Relaxed structures from a DFT study of Zr at the Σ7 (321)[-111] symmetric tilt grain boundary in fcc Rh

They can include metastable forms and reference structures, such as a clean host or a free molecule. Learned potentials proposed many of the starting structures, and made any amorphous part.

A slab (143 Rh and 1 Zr atoms, net moment 10 μB), relaxed in r2SCAN with the first 24 atoms held:
144
Lattice="8.7772 -4.1051 0 2.1943 8.2103 0 0 0 36.84" pbc="T T F"
Rh 3.808 -0.15 16.514
Rh 1.614 3.955 16.514
Rh 8.196 3.955 16.514
Rh 6.025 -1.67 17.04
Rh 3.83 2.435 17.04
Rh 10.413 2.435 17.04
Rh 8.342 -2.913 17.57
Rh 6.148 1.192 17.57
Rh 3.953 5.297 17.57
Rh 1.571 -0.426 17.893
Rh 8.153 -0.427 17.893
Rh 5.959 3.678 17.893
Rh 4.862 -0.426 18.942
Rh 2.667 3.678 18.942
Rh 9.25 3.678 18.942
Rh 2.856 1.192 19.265
Rh 9.439 1.192 19.265
Rh 7.245 5.297 19.265
Rh 9.316 -1.67 19.795
Rh 7.122 2.435 19.795
Rh 4.927 6.54 19.795
Rh 0.517 -0.15 20.321
Rh 7.099 -0.15 20.321
Rh 4.905 3.955 20.321
Rh 1.694 0.468 6.492
Rh 8.277 0.468 6.492
Rh 6.082 4.573 6.492
Rh 3.844 -1.024 6.951
Rh 1.65 3.081 6.951
Rh 8.232 3.081 6.951
Rh 6.035 -2.502 7.415
Rh 3.841 1.603 7.415
Rh 1.646 5.708 7.415
Rh 6.04 0.141 7.869
Rh 3.845 4.246 7.869
Rh 10.428 4.246 7.868
Rh 8.211 -1.348 8.345
Rh 6.017 2.757 8.345
Rh 3.823 6.862 8.345
Rh 1.633 1.314 8.911
Rh 8.216 1.314 8.911
Rh 6.022 5.419 8.911
Rh 3.847 -0.136 9.418
Rh 1.652 3.969 9.418
Rh 8.235 3.969 9.418
Rh 6.045 -1.597 9.922
Rh 3.851 2.508 9.922
Rh 10.434 2.508 9.922
Rh 8.235 -3.06 10.416
Rh 6.041 1.045 10.416
Rh 3.847 5.15 10.416
Rh 1.64 -0.427 10.938
Rh 8.223 -0.427 10.939
Rh 6.029 3.678 10.938
Rh 1.64 2.212 11.424
Rh 8.223 2.212 11.424
Rh 6.029 6.317 11.424
Rh 3.84 0.739 11.919
Rh 1.646 4.844 11.919
Rh 8.229 4.844 11.919
Rh 6.027 -0.745 12.454
Rh 3.833 3.36 12.453
Rh 10.416 3.36 12.454
Rh 8.233 -2.212 12.944
Rh 6.039 1.893 12.944
Rh 3.844 5.998 12.944
Rh 1.65 0.436 13.453
Rh 8.233 0.436 13.453
Rh 6.039 4.541 13.453
Rh 3.845 -1.023 13.972
Rh 1.651 3.083 13.972
Rh 8.234 3.083 13.973
Rh 6.036 -2.488 14.482
Rh 3.842 1.617 14.482
Rh 1.648 5.722 14.482
Rh 6.023 0.141 15.004
Rh 3.829 4.246 15.004
Rh 10.412 4.246 15.004
Rh 8.22 -1.332 15.466
Rh 6.026 2.773 15.466
Rh 3.832 6.878 15.466
Rh 1.653 1.333 15.987
Rh 8.235 1.332 15.987
Rh 6.041 5.438 15.987
Rh 7.138 -2.771 20.848
Rh 4.944 1.335 20.845
Rh 2.751 5.439 20.854
Rh 4.93 -1.332 21.368
Rh 2.733 2.775 21.37
Rh 9.316 2.772 21.366
Rh 2.732 0.142 21.827
Rh 9.314 0.139 21.836
Rh 7.12 4.244 21.829
Rh 0.55 1.619 22.353
Rh 7.131 1.613 22.355
Rh 4.94 5.72 22.351
Rh 7.14 -1.021 22.87
Rh 4.942 3.082 22.86
Rh 2.751 7.188 22.866
Rh 4.943 0.437 23.375
Rh 2.747 4.54 23.392
Rh 9.33 4.543 23.378
Rh 4.945 -2.217 23.885
Rh 2.743 1.895 23.891
Rh 9.331 1.9 23.87
Rh 2.74 -0.746 24.376
Rh 9.323 -0.744 24.396
Rh 7.127 3.356 24.383
Rh 0.55 0.717 24.899
Rh 7.139 0.738 24.925
Rh 4.938 4.841 24.917
Rh 7.138 -1.893 25.415
Rh 4.933 2.209 25.41
Rh 2.737 6.306 25.418
Rh 4.919 -0.43 25.873
Rh 2.733 3.676 25.916
Rh 9.326 3.675 25.893
Rh 9.343 1.032 26.449
Rh 2.743 1.055 26.417
Rh 7.151 5.15 26.412
Rh 9.338 -1.586 26.948
Rh 7.151 2.493 26.921
Rh 4.962 6.63 26.899
Rh 0.552 -0.143 27.403
Rh 7.136 -0.134 27.439
Rh 4.956 3.964 27.421
Rh 7.135 -2.745 27.934
Rh 4.927 1.294 27.911
Rh 2.757 5.409 27.931
Rh 4.902 -1.338 28.454
Rh 2.736 2.751 28.493
Rh 9.298 2.771 28.469
Rh 2.726 0.145 28.955
Rh 7.146 4.258 28.954
Zr 9.322 0.174 29.217
Rh 0.524 1.554 29.439
Rh 7.082 1.663 29.435
Rh 4.978 5.734 29.399
Rh 4.936 3.093 29.893
Rh 2.727 7.136 29.903
Rh 7.044 -1.078 29.96
Rh 4.952 0.482 30.331
Rh 9.367 4.531 30.355
Rh 2.89 4.594 30.417

A slab (143 Rh and 1 Zr atoms, net moment 11.9 μB), relaxed in r2SCAN with the first 24 atoms held:
144
Lattice="8.7772 -4.1051 0 2.1943 8.2103 0 0 0 36.84" pbc="T T F"
Rh 3.808 -0.15 16.514
Rh 1.614 3.955 16.514
Rh 8.196 3.955 16.514
Rh 6.025 -1.67 17.04
Rh 3.83 2.435 17.04
Rh 10.413 2.435 17.04
Rh 8.342 -2.913 17.57
Rh 6.148 1.192 17.57
Rh 3.953 5.297 17.57
Rh 1.571 -0.426 17.893
Rh 8.153 -0.427 17.893
Rh 5.959 3.678 17.893
Rh 4.862 -0.426 18.942
Rh 2.667 3.678 18.942
Rh 9.25 3.678 18.942
Rh 2.856 1.192 19.265
Rh 9.439 1.192 19.265
Rh 7.245 5.297 19.265
Rh 9.316 -1.67 19.795
Rh 7.122 2.435 19.795
Rh 4.927 6.54 19.795
Rh 0.517 -0.15 20.321
Rh 7.099 -0.15 20.321
Rh 4.905 3.955 20.321
Rh 1.696 0.467 6.492
Rh 8.278 0.467 6.492
Rh 6.084 4.572 6.492
Rh 3.845 -1.025 6.951
Rh 1.651 3.08 6.951
Rh 8.234 3.08 6.951
Rh 6.036 -2.502 7.415
Rh 3.842 1.603 7.415
Rh 1.648 5.708 7.415
Rh 6.041 0.14 7.868
Rh 3.847 4.245 7.869
Rh 10.43 4.245 7.869
Rh 8.213 -1.348 8.345
Rh 6.019 2.757 8.345
Rh 3.825 6.862 8.345
Rh 1.635 1.313 8.911
Rh 8.218 1.313 8.911
Rh 6.023 5.418 8.911
Rh 3.848 -0.137 9.418
Rh 1.654 3.968 9.418
Rh 8.237 3.969 9.418
Rh 6.047 -1.597 9.922
Rh 3.852 2.508 9.922
Rh 10.435 2.508 9.922
Rh 8.237 -3.061 10.416
Rh 6.042 1.044 10.416
Rh 3.848 5.149 10.416
Rh 1.641 -0.428 10.939
Rh 8.224 -0.428 10.938
Rh 6.03 3.677 10.939
Rh 1.641 2.211 11.424
Rh 8.224 2.211 11.424
Rh 6.03 6.316 11.424
Rh 3.841 0.739 11.919
Rh 1.647 4.844 11.919
Rh 8.23 4.844 11.919
Rh 6.028 -0.746 12.453
Rh 3.834 3.359 12.453
Rh 10.417 3.359 12.454
Rh 8.234 -2.212 12.944
Rh 6.039 1.893 12.944
Rh 3.845 5.998 12.944
Rh 1.651 0.436 13.453
Rh 8.234 0.436 13.453
Rh 6.04 4.541 13.453
Rh 3.846 -1.023 13.973
Rh 1.651 3.082 13.972
Rh 8.234 3.082 13.972
Rh 6.037 -2.489 14.482
Rh 3.843 1.617 14.482
Rh 1.648 5.721 14.482
Rh 6.023 0.141 15.004
Rh 3.829 4.245 15.003
Rh 10.412 4.246 15.004
Rh 8.221 -1.332 15.466
Rh 6.027 2.773 15.466
Rh 3.832 6.878 15.466
Rh 1.652 1.333 15.987
Rh 8.236 1.332 15.986
Rh 6.041 5.438 15.988
Rh 7.139 -2.768 20.843
Rh 4.941 1.332 20.848
Rh 2.75 5.435 20.848
Rh 4.931 -1.331 21.372
Rh 2.736 2.773 21.37
Rh 9.326 2.776 21.371
Rh 2.733 0.143 21.827
Rh 9.314 0.139 21.836
Rh 7.12 4.249 21.83
Rh 7.14 1.63 22.323
Rh 0.549 1.618 22.357
Rh 4.942 5.719 22.351
Rh 7.136 -1.021 22.866
Rh 4.943 3.08 22.869
Rh 2.75 7.185 22.86
Rh 4.939 0.437 23.386
Rh 2.748 4.539 23.39
Rh 9.328 4.52 23.366
Rh 4.944 -2.209 23.891
Rh 2.75 1.893 23.899
Rh 9.333 1.889 23.898
Rh 2.717 -0.751 24.364
Rh 9.312 -0.746 24.396
Rh 7.128 3.365 24.387
Rh 0.55 0.739 24.92
Rh 7.134 0.751 24.892
Rh 4.945 4.844 24.924
Rh 7.132 -1.908 25.395
Rh 4.944 2.205 25.425
Rh 2.762 6.329 25.406
Rh 4.923 -0.425 25.899
Rh 2.741 3.674 25.907
Rh 9.322 3.674 25.908
Rh 2.774 1.03 26.422
Rh 9.346 1.045 26.422
Rh 7.148 5.194 26.426
Rh 9.351 -1.613 26.918
Rh 7.144 2.539 26.928
Rh 4.943 6.613 26.926
Rh 0.559 -0.145 27.423
Rh 4.94 3.975 27.432
Zr 7.133 -0.133 27.509
Rh 2.727 5.41 27.934
Rh 7.115 -2.824 27.954
Rh 4.904 1.334 27.958
Rh 4.879 -1.354 28.539
Rh 9.298 2.704 28.521
Rh 2.695 2.769 28.525
Rh 2.73 0.144 28.973
Rh 9.354 0.133 29.039
Rh 7.13 4.251 28.971
Rh 0.523 1.61 29.432
Rh 7.13 1.629 29.508
Rh 4.913 5.7 29.456
Rh 4.932 3.091 29.907
Rh 2.738 7.178 29.895
Rh 7.111 -1.06 29.965
Rh 4.985 0.467 30.364
Rh 9.372 4.515 30.358
Rh 2.835 4.584 30.386

A slab (143 Rh and 1 Zr atoms, net moment 11.2 μB), relaxed in r2SCAN with the first 24 atoms held:
144
Lattice="8.7772 -4.1051 0 2.1943 8.2103 0 0 0 36.84" pbc="T T F"
Rh 3.808 -0.15 16.514
Rh 1.614 3.955 16.514
Rh 8.196 3.955 16.514
Rh 6.025 -1.67 17.04
Rh 3.83 2.435 17.04
Rh 10.413 2.435 17.04
Rh 8.342 -2.913 17.57
Rh 6.148 1.192 17.57
Rh 3.953 5.297 17.57
Rh 1.571 -0.426 17.893
Rh 8.153 -0.427 17.893
Rh 5.959 3.678 17.893
Rh 4.862 -0.426 18.942
Rh 2.667 3.678 18.942
Rh 9.25 3.678 18.942
Rh 2.856 1.192 19.265
Rh 9.439 1.192 19.265
Rh 7.245 5.297 19.265
Rh 9.316 -1.67 19.795
Rh 7.122 2.435 19.795
Rh 4.927 6.54 19.795
Rh 0.517 -0.15 20.321
Rh 7.099 -0.15 20.321
Rh 4.905 3.955 20.321
Rh 1.695 0.467 6.492
Rh 8.278 0.467 6.492
Rh 6.084 4.572 6.492
Rh 3.845 -1.025 6.951
Rh 1.651 3.08 6.951
Rh 8.234 3.08 6.951
Rh 6.036 -2.502 7.415
Rh 3.842 1.603 7.415
Rh 1.648 5.708 7.415
Rh 6.041 0.14 7.868
Rh 3.847 4.245 7.868
Rh 10.43 4.245 7.868
Rh 8.213 -1.348 8.345
Rh 6.019 2.757 8.345
Rh 3.824 6.862 8.345
Rh 1.635 1.313 8.911
Rh 8.217 1.313 8.911
Rh 6.023 5.418 8.911
Rh 3.848 -0.137 9.418
Rh 1.654 3.969 9.418
Rh 8.237 3.969 9.418
Rh 6.046 -1.597 9.922
Rh 3.852 2.508 9.922
Rh 10.435 2.508 9.921
Rh 8.237 -3.061 10.416
Rh 6.042 1.044 10.416
Rh 3.848 5.149 10.416
Rh 1.641 -0.428 10.938
Rh 8.224 -0.428 10.939
Rh 6.03 3.678 10.939
Rh 1.641 2.211 11.424
Rh 8.224 2.211 11.424
Rh 6.03 6.316 11.424
Rh 3.841 0.739 11.919
Rh 1.647 4.844 11.919
Rh 8.23 4.844 11.919
Rh 6.028 -0.746 12.454
Rh 3.834 3.36 12.453
Rh 10.417 3.36 12.453
Rh 8.234 -2.212 12.944
Rh 6.039 1.893 12.944
Rh 3.845 5.998 12.944
Rh 1.651 0.436 13.453
Rh 8.234 0.436 13.453
Rh 6.04 4.541 13.453
Rh 3.846 -1.023 13.972
Rh 1.651 3.083 13.973
Rh 8.234 3.082 13.972
Rh 6.037 -2.489 14.482
Rh 3.843 1.617 14.482
Rh 1.648 5.722 14.482
Rh 6.023 0.141 15.004
Rh 3.829 4.246 15.004
Rh 10.412 4.246 15.003
Rh 8.221 -1.332 15.466
Rh 6.026 2.773 15.466
Rh 3.832 6.878 15.466
Rh 1.653 1.332 15.986
Rh 8.236 1.333 15.987
Rh 6.041 5.438 15.987
Rh 7.138 -2.773 20.849
Rh 4.942 1.334 20.848
Rh 2.75 5.439 20.848
Rh 4.929 -1.33 21.367
Rh 2.735 2.777 21.373
Rh 9.318 2.775 21.371
Rh 2.731 0.143 21.832
Rh 9.314 0.141 21.83
Rh 7.122 4.245 21.83
Rh 4.94 5.722 22.349
Rh 0.551 1.616 22.357
Rh 7.132 1.614 22.351
Rh 7.133 -1.025 22.865
Rh 4.944 3.08 22.862
Rh 2.75 7.193 22.862
Rh 4.941 0.434 23.381
Rh 2.754 4.546 23.383
Rh 9.335 4.544 23.392
Rh 4.945 -2.212 23.887
Rh 2.746 1.894 23.896
Rh 9.33 1.898 23.89
Rh 2.733 -0.745 24.381
Rh 9.32 -0.735 24.359
Rh 7.129 3.355 24.378
Rh 0.551 0.741 24.932
Rh 7.134 0.731 24.919
Rh 4.943 4.841 24.905
Rh 7.13 -1.895 25.425
Rh 4.933 2.206 25.41
Rh 2.737 6.297 25.397
Rh 4.932 -0.435 25.899
Rh 2.735 3.674 25.896
Rh 9.33 3.683 25.906
Rh 2.744 1.039 26.427
Rh 9.338 1.042 26.416
Rh 7.12 5.14 26.402
Rh 7.15 2.506 26.91
Rh 4.939 6.611 26.908
Rh 9.337 -1.609 26.95
Rh 7.151 -0.145 27.432
Rh 4.961 3.983 27.406
Rh 0.555 -0.117 27.463
Rh 4.939 1.304 27.919
Rh 2.732 5.415 27.92
Rh 7.13 -2.782 27.964
Rh 4.93 -1.37 28.484
Rh 2.749 2.743 28.461
Rh 9.319 2.801 28.494
Rh 2.765 0.136 28.952
Rh 9.317 0.156 28.978
Rh 7.12 4.244 28.952
Rh 7.135 1.61 29.417
Rh 4.927 5.713 29.414
Zr 0.617 1.64 29.677
Rh 7.08 -0.98 29.915
Rh 4.934 3.075 29.889
Rh 2.711 7.133 29.919
Rh 2.804 4.517 30.334
Rh 4.933 0.52 30.358
Rh 9.37 4.573 30.399

A slab (144 Rh and 1 Zr atoms, net moment 8.8 μB), relaxed in r2SCAN with the first 24 atoms held:
145
Lattice="8.7772 -4.1051 0 2.1943 8.2103 0 0 0 36.84" pbc="T T F"
Rh 3.808 -0.15 16.514
Rh 1.614 3.955 16.514
Rh 8.196 3.955 16.514
Rh 6.025 -1.67 17.04
Rh 3.83 2.435 17.04
Rh 10.413 2.435 17.04
Rh 8.342 -2.913 17.57
Rh 6.148 1.192 17.57
Rh 3.953 5.297 17.57
Rh 1.571 -0.426 17.893
Rh 8.153 -0.427 17.893
Rh 5.959 3.678 17.893
Rh 4.862 -0.426 18.942
Rh 2.667 3.678 18.942
Rh 9.25 3.678 18.942
Rh 2.856 1.192 19.265
Rh 9.439 1.192 19.265
Rh 7.245 5.297 19.265
Rh 9.316 -1.67 19.795
Rh 7.122 2.435 19.795
Rh 4.927 6.54 19.795
Rh 0.517 -0.15 20.321
Rh 7.099 -0.15 20.321
Rh 4.905 3.955 20.321
Zr 8.168 -2.169 5.911
Rh 8.272 0.454 6.448
Rh 1.692 0.469 6.472
Rh 6.085 4.566 6.492
Rh 3.875 -1.038 6.946
Rh 1.67 3.07 6.915
Rh 8.23 3.099 6.929
Rh 6.037 -2.484 7.326
Rh 3.842 1.607 7.406
Rh 1.636 5.697 7.413
Rh 6.046 0.145 7.84
Rh 10.44 4.233 7.831
Rh 3.87 4.263 7.875
Rh 6.029 2.768 8.347
Rh 3.826 6.859 8.333
Rh 8.225 -1.324 8.374
Rh 1.638 1.313 8.89
Rh 8.221 1.328 8.912
Rh 6.006 5.419 8.933
Rh 3.849 -0.138 9.406
Rh 1.653 3.978 9.419
Rh 8.242 3.975 9.411
Rh 6.045 -1.597 9.917
Rh 3.854 2.509 9.913
Rh 10.433 2.49 9.936
Rh 8.233 -3.065 10.417
Rh 6.045 1.038 10.396
Rh 3.837 5.144 10.427
Rh 1.638 -0.428 10.928
Rh 6.031 3.676 10.936
Rh 8.224 -0.415 10.97
Rh 1.638 2.207 11.409
Rh 8.224 2.21 11.428
Rh 6.03 6.321 11.422
Rh 3.84 0.739 11.914
Rh 1.655 4.836 11.934
Rh 8.231 4.847 11.91
Rh 6.027 -0.739 12.458
Rh 3.837 3.355 12.454
Rh 10.419 3.363 12.454
Rh 8.234 -2.211 12.947
Rh 6.037 1.893 12.943
Rh 3.846 6 12.948
Rh 1.651 0.436 13.45
Rh 6.041 4.543 13.448
Rh 8.233 0.443 13.468
Rh 3.844 -1.022 13.973
Rh 1.652 3.082 13.968
Rh 8.234 3.085 13.966
Rh 6.035 -2.491 14.479
Rh 3.841 1.615 14.481
Rh 1.649 5.722 14.482
Rh 6.021 0.139 15.003
Rh 3.83 4.245 15.004
Rh 10.412 4.247 15.003
Rh 8.221 -1.333 15.466
Rh 6.027 2.775 15.465
Rh 3.831 6.88 15.468
Rh 1.653 1.334 15.985
Rh 8.235 1.333 15.985
Rh 6.041 5.438 15.985
Rh 7.139 -2.773 20.848
Rh 4.944 1.333 20.848
Rh 2.75 5.438 20.848
Rh 4.93 -1.333 21.369
Rh 2.736 2.773 21.369
Rh 9.318 2.772 21.369
Rh 2.732 0.14 21.831
Rh 9.315 0.14 21.831
Rh 7.121 4.245 21.831
Rh 0.552 1.617 22.353
Rh 7.135 1.616 22.353
Rh 4.94 5.722 22.353
Rh 7.138 -1.023 22.863
Rh 4.943 3.082 22.863
Rh 2.749 7.187 22.863
Rh 4.943 0.436 23.382
Rh 2.749 4.541 23.382
Rh 9.332 4.541 23.382
Rh 4.943 -2.213 23.891
Rh 2.749 1.893 23.891
Rh 9.332 1.893 23.891
Rh 2.737 -0.746 24.381
Rh 9.32 -0.746 24.382
Rh 7.126 3.359 24.381
Rh 0.551 0.739 24.916
Rh 7.133 0.738 24.916
Rh 4.939 4.843 24.916
Rh 7.128 -1.894 25.411
Rh 4.934 2.211 25.411
Rh 2.739 6.316 25.411
Rh 4.934 -0.428 25.896
Rh 2.739 3.677 25.897
Rh 9.322 3.677 25.897
Rh 2.752 1.044 26.419
Rh 9.335 1.044 26.419
Rh 7.14 5.149 26.419
Rh 9.339 -1.598 26.913
Rh 7.145 2.507 26.913
Rh 4.95 6.612 26.913
Rh 0.558 -0.137 27.417
Rh 7.141 -0.137 27.417
Rh 4.946 3.968 27.417
Rh 7.121 -2.792 27.924
Rh 4.927 1.313 27.924
Rh 2.733 5.418 27.924
Rh 4.923 -1.349 28.49
Rh 2.728 2.756 28.49
Rh 9.311 2.756 28.49
Rh 2.751 0.14 28.967
Rh 9.334 0.14 28.967
Rh 7.139 4.245 28.967
Rh 0.552 1.602 29.42
Rh 7.135 1.602 29.42
Rh 4.94 5.707 29.42
Rh 7.138 -1.025 29.884
Rh 4.944 3.08 29.884
Rh 2.749 7.185 29.884
Rh 4.988 0.467 30.343
Rh 2.794 4.572 30.343
Rh 9.377 4.572 30.343

A slab (143 Rh and 1 Zr atoms, net moment 8.9 μB), relaxed in r2SCAN with the first 24 atoms held:
144
Lattice="8.7772 -4.1051 0 2.1943 8.2103 0 0 0 36.84" pbc="T T F"
Rh 3.808 -0.15 16.514
Rh 1.614 3.955 16.514
Rh 8.196 3.955 16.514
Rh 6.025 -1.67 17.04
Rh 3.83 2.435 17.04
Rh 10.413 2.435 17.04
Rh 8.342 -2.913 17.57
Rh 6.148 1.192 17.57
Rh 3.953 5.297 17.57
Rh 1.571 -0.426 17.893
Rh 8.153 -0.427 17.893
Rh 5.959 3.678 17.893
Rh 4.862 -0.426 18.942
Rh 2.667 3.678 18.942
Rh 9.25 3.678 18.942
Rh 2.856 1.192 19.265
Rh 9.439 1.192 19.265
Rh 7.245 5.297 19.265
Rh 9.316 -1.67 19.795
Rh 7.122 2.435 19.795
Rh 4.927 6.54 19.795
Rh 0.517 -0.15 20.321
Rh 7.099 -0.15 20.321
Rh 4.905 3.955 20.321
Rh 1.696 0.467 6.492
Rh 8.279 0.467 6.492
Rh 6.085 4.572 6.492
Rh 3.846 -1.025 6.951
Rh 1.652 3.08 6.951
Rh 8.235 3.08 6.951
Rh 6.037 -2.503 7.415
Rh 3.843 1.603 7.415
Rh 1.649 5.708 7.415
Rh 6.042 0.14 7.869
Rh 3.848 4.245 7.869
Rh 10.431 4.245 7.869
Rh 8.214 -1.349 8.345
Rh 6.02 2.757 8.345
Rh 3.825 6.862 8.345
Rh 1.636 1.313 8.911
Rh 8.218 1.313 8.911
Rh 6.024 5.418 8.911
Rh 3.849 -0.137 9.418
Rh 1.655 3.968 9.418
Rh 8.237 3.968 9.418
Rh 6.047 -1.598 9.922
Rh 3.853 2.508 9.922
Rh 10.436 2.508 9.922
Rh 8.237 -3.061 10.416
Rh 6.043 1.044 10.416
Rh 3.849 5.149 10.416
Rh 1.642 -0.428 10.939
Rh 8.225 -0.428 10.939
Rh 6.031 3.677 10.938
Rh 1.642 2.211 11.424
Rh 8.225 2.211 11.424
Rh 6.03 6.316 11.424
Rh 3.842 0.739 11.919
Rh 1.648 4.844 11.919
Rh 8.231 4.844 11.919
Rh 6.029 -0.746 12.453
Rh 3.834 3.359 12.453
Rh 10.417 3.359 12.454
Rh 8.234 -2.212 12.944
Rh 6.04 1.893 12.944
Rh 3.846 5.998 12.944
Rh 1.652 0.436 13.453
Rh 8.234 0.436 13.453
Rh 6.04 4.541 13.453
Rh 3.846 -1.023 13.973
Rh 1.652 3.082 13.973
Rh 8.234 3.082 13.973
Rh 6.037 -2.489 14.482
Rh 3.843 1.617 14.482
Rh 1.649 5.722 14.482
Rh 6.024 0.14 15.004
Rh 3.83 4.246 15.004
Rh 10.412 4.246 15.004
Rh 8.221 -1.332 15.466
Rh 6.027 2.772 15.466
Rh 3.832 6.878 15.466
Rh 1.653 1.333 15.987
Rh 8.236 1.332 15.987
Rh 6.041 5.438 15.987
Rh 7.138 -2.772 20.849
Rh 4.944 1.335 20.846
Rh 2.751 5.436 20.848
Rh 4.93 -1.332 21.369
Rh 2.735 2.775 21.369
Rh 9.315 2.772 21.366
Rh 2.734 0.142 21.831
Rh 9.315 0.139 21.831
Rh 7.119 4.246 21.831
Rh 7.133 1.619 22.35
Rh 0.552 1.617 22.355
Rh 4.942 5.725 22.359
Rh 7.14 -1.022 22.862
Rh 4.942 3.084 22.863
Rh 2.747 7.19 22.856
Rh 4.945 0.439 23.377
Rh 2.748 4.54 23.383
Rh 9.329 4.539 23.382
Rh 4.945 -2.215 23.89
Rh 2.751 1.899 23.89
Rh 9.327 1.894 23.887
Rh 2.746 -0.744 24.381
Rh 9.324 -0.742 24.387
Rh 7.123 3.359 24.384
Rh 0.551 0.739 24.913
Rh 7.134 0.743 24.91
Rh 4.937 4.843 24.922
Rh 7.131 -1.9 25.405
Rh 4.929 2.214 25.42
Rh 2.739 6.328 25.373
Rh 4.931 -0.43 25.887
Rh 2.738 3.682 25.905
Rh 9.325 3.668 25.907
Rh 2.749 1.02 26.4
Rh 9.337 1.044 26.425
Rh 7.142 5.147 26.424
Rh 9.346 -1.592 26.908
Rh 7.147 2.503 26.926
Rh 4.944 6.611 26.919
Rh 0.565 -0.138 27.414
Rh 7.107 -0.146 27.383
Rh 4.939 3.974 27.437
Rh 7.138 -2.788 27.921
Rh 4.92 1.311 27.924
Rh 2.745 5.415 27.967
Rh 4.945 -1.333 28.478
Rh 9.326 2.746 28.508
Rh 2.75 2.767 28.521
Rh 2.748 0.131 28.974
Rh 9.318 0.134 28.992
Rh 7.146 4.255 28.978
Rh 0.56 1.647 29.425
Rh 7.168 1.573 29.422
Rh 4.949 5.68 29.441
Rh 7.131 -1.033 29.887
Rh 4.98 3.066 29.886
Rh 2.748 7.215 29.91
Rh 4.99 0.473 30.337
Rh 9.388 4.577 30.337
Zr 2.703 4.567 30.427

A slab (143 Rh and 1 Zr atoms, net moment 9 μB), relaxed in r2SCAN with the first 24 atoms held:
144
Lattice="8.7772 -4.1051 0 2.1943 8.2103 0 0 0 36.84" pbc="T T F"
Rh 3.808 -0.15 16.514
Rh 1.614 3.955 16.514
Rh 8.196 3.955 16.514
Rh 6.025 -1.67 17.04
Rh 3.83 2.435 17.04
Rh 10.413 2.435 17.04
Rh 8.342 -2.913 17.57
Rh 6.148 1.192 17.57
Rh 3.953 5.297 17.57
Rh 1.571 -0.426 17.893
Rh 8.153 -0.427 17.893
Rh 5.959 3.678 17.893
Rh 4.862 -0.426 18.942
Rh 2.667 3.678 18.942
Rh 9.25 3.678 18.942
Rh 2.856 1.192 19.265
Rh 9.439 1.192 19.265
Rh 7.245 5.297 19.265
Rh 9.316 -1.67 19.795
Rh 7.122 2.435 19.795
Rh 4.927 6.54 19.795
Rh 0.517 -0.15 20.321
Rh 7.099 -0.15 20.321
Rh 4.905 3.955 20.321
Rh 1.694 0.468 6.492
Rh 8.277 0.468 6.492
Rh 6.082 4.573 6.492
Rh 3.844 -1.025 6.951
Rh 1.65 3.081 6.951
Rh 8.232 3.08 6.951
Rh 6.035 -2.502 7.415
Rh 3.841 1.603 7.415
Rh 1.646 5.708 7.415
Rh 6.04 0.141 7.868
Rh 3.845 4.246 7.868
Rh 10.428 4.246 7.868
Rh 8.212 -1.348 8.345
Rh 6.017 2.757 8.345
Rh 3.823 6.862 8.345
Rh 1.633 1.314 8.911
Rh 8.216 1.314 8.911
Rh 6.022 5.419 8.911
Rh 3.847 -0.136 9.418
Rh 1.653 3.969 9.418
Rh 8.235 3.969 9.418
Rh 6.045 -1.597 9.921
Rh 3.851 2.508 9.921
Rh 10.434 2.508 9.922
Rh 8.236 -3.061 10.416
Rh 6.041 1.045 10.416
Rh 3.847 5.15 10.416
Rh 1.64 -0.427 10.938
Rh 8.223 -0.427 10.938
Rh 6.029 3.678 10.938
Rh 1.64 2.212 11.424
Rh 8.223 2.211 11.424
Rh 6.029 6.317 11.424
Rh 3.84 0.739 11.919
Rh 1.646 4.844 11.919
Rh 8.229 4.844 11.919
Rh 6.027 -0.745 12.453
Rh 3.833 3.36 12.453
Rh 10.416 3.36 12.454
Rh 8.233 -2.212 12.944
Rh 6.038 1.893 12.944
Rh 3.844 5.998 12.944
Rh 1.651 0.436 13.453
Rh 8.233 0.436 13.453
Rh 6.039 4.541 13.453
Rh 3.845 -1.022 13.972
Rh 1.651 3.083 13.972
Rh 8.233 3.083 13.973
Rh 6.036 -2.488 14.482
Rh 3.842 1.617 14.482
Rh 1.648 5.722 14.482
Rh 6.023 0.141 15.003
Rh 3.829 4.246 15.004
Rh 10.412 4.246 15.004
Rh 8.22 -1.332 15.466
Rh 6.026 2.773 15.466
Rh 3.832 6.878 15.466
Rh 1.652 1.333 15.987
Rh 8.235 1.332 15.987
Rh 6.041 5.438 15.987
Rh 7.136 -2.772 20.846
Rh 4.945 1.335 20.846
Rh 2.75 5.441 20.845
Rh 4.926 -1.331 21.367
Rh 2.734 2.776 21.369
Rh 9.319 2.772 21.37
Rh 2.732 0.144 21.838
Rh 9.315 0.144 21.834
Rh 7.121 4.248 21.829
Rh 0.548 1.617 22.348
Rh 7.135 1.617 22.351
Rh 4.937 5.724 22.352
Rh 7.134 -1.024 22.859
Rh 4.943 3.085 22.857
Rh 2.748 7.187 22.869
Rh 4.943 0.435 23.379
Rh 2.749 4.547 23.382
Rh 9.328 4.541 23.38
Rh 4.941 -2.211 23.89
Rh 2.754 1.896 23.89
Rh 9.336 1.898 23.898
Rh 2.734 -0.744 24.39
Rh 9.318 -0.74 24.378
Rh 7.126 3.364 24.372
Rh 0.55 0.749 24.885
Rh 7.137 0.733 24.909
Rh 4.932 4.848 24.918
Rh 7.13 -1.9 25.416
Rh 4.933 2.209 25.402
Rh 2.742 6.32 25.43
Rh 4.933 -0.431 25.895
Rh 2.732 3.657 25.881
Rh 9.324 3.679 25.902
Rh 2.745 1.036 26.429
Rh 9.345 1.054 26.427
Rh 7.141 5.148 26.418
Rh 9.341 -1.596 26.903
Rh 7.116 2.502 26.881
Rh 4.943 6.615 26.937
Rh 7.153 -0.131 27.408
Rh 4.934 3.964 27.405
Rh 0.558 -0.14 27.479
Rh 7.138 -2.798 27.945
Rh 4.952 1.319 27.911
Rh 2.741 5.432 27.969
Rh 4.926 -1.346 28.491
Rh 2.726 2.739 28.46
Rh 9.307 2.78 28.495
Rh 7.138 4.221 28.939
Rh 2.75 0.115 28.987
Rh 9.349 0.181 28.985
Rh 7.133 1.601 29.42
Rh 0.534 1.659 29.43
Rh 4.981 5.685 29.421
Rh 7.147 -0.982 29.882
Rh 4.964 3.075 29.867
Zr 2.67 7.166 30.063
Rh 4.97 0.472 30.341
Rh 2.798 4.493 30.391
Rh 9.288 4.649 30.384
